Computed values

When trigonal ordered In0.5Ga0.5As in P3m1 is calculated with PBE, the a-axis length is 4.211 Å, the lattice parameter c is 6.953 Å, the volumetric mass density is 5.200 g/cc, the average nearest-neighbor distance is 2.543 Å, the shortest In nearest-neighbour distance is 2.626 Å and the longest In–X distance (X = first-shell neighbor) is 2.681 Å.
We ran PBEsol on In2GaAlN4 in P3m1 (+1.6% biaxial strain in the (0001) plane) and found that its a-axis length is 3.385 Å, its lattice parameter c is 21.68 Å, its volumetric mass density is 5.903 g/cc, its average nearest-neighbor distance is 1.991 Å, its shortest Ga nearest-neighbour distance is 1.928 Å and its longest Ga–X distance (X = first-shell neighbor) is 2.038 Å.
We ran PBEsol on RbC8 in P6/mmm (+2% biaxial strain in the (0001) plane) and found that its a-axis length is 5.058 Å, its lattice parameter c is 5.506 Å, its volumetric mass density is 2.472 g/cc, its average nearest-neighbor distance is 1.643 Å, its shortest Rb nearest-neighbour distance is 3.117 Å and its longest Rb–X distance (X = first-shell neighbor) is 3.117 Å.
When tetragonal SnTiBa2O6 in P4/mmm (+2% uniaxial deformation along [001]) is calculated with r2SCAN, the a-axis length is 5.716 Å, the lattice parameter c is 4.160 Å, the volumetric mass density is 6.563 g/cc, the average nearest-neighbor distance is 2.180 Å, the shortest O nearest-neighbour distance is 1.970 Å and the longest O–X distance (X = first-shell neighbor) is 2.080 Å.